Computed values

## O$_{2}$ on Os(0001) precovered with 1/2 ML O under -3% strain
BEEF-vdW (Quantum ESPRESSO) results
activation energy for O$_{2}$ dissociation: 0.21 eV
dissociative chemisorption energy ΔE$_{diss}$ of O$_{2}$: -2.68 eV

## O-covered Pt–Ir–Pt(111) surface under a strain of -2.2%
PET-MAD (a learned potential) results
O adsorption energy at 1/4 ML coverage: -2.02 eV
differential adsorption energy of oxygen on going from 1/4 to 1/2 monolayer: -1.28 eV
oxygen adsorption energy for the coverage step from 1/2 to 1 ML: 0.015 eV
perpendicular stretch frequency ν$_{⊥}$ of O adatoms at 1/4 ML: 480 1/cm